Calculations on AlGaZnZr (Pmmm) with r2SCAN meta-GGA yield a second-order elastic constant C11 of 224 GPa, a second-order elastic constant C12 of 63.2 GPa, a second-order elastic constant C13 of 55.7 GPa, a second-order elastic constant C22 of 222 GPa, a second-order elastic constant C23 of 58.0 GPa and a second-order elastic constant C33 of 219 GPa.
Calculations on IrPdF6 (P-31c) with r2SCAN meta-GGA yield a second-order elastic constant C11 of 69.2 GPa, a second-order elastic constant C12 of 35.3 GPa, a second-order elastic constant C13 of 44.2 GPa, a second-order elastic constant C33 of 83.7 GPa, a second-order elastic constant C44 of 36.3 GPa and a second-order elastic constant C15 of -3.9 GPa.
With r2SCAN meta-GGA, we obtain for GaV3O9 (C2/c) a second-order elastic constant C46 of 2.6 GPa.
With r2SCAN meta-GGA, we obtain for Pd13Te2 (P-1) a second-order elastic constant C44 of 45.6 GPa, a second-order elastic constant C55 of 30.1 GPa, a second-order elastic constant C66 of 55.5 GPa, a second-order elastic constant C14 of 1.4 GPa, a second-order elastic constant C15 of -5.0 GPa and a second-order elastic constant C16 of 5.8 GPa.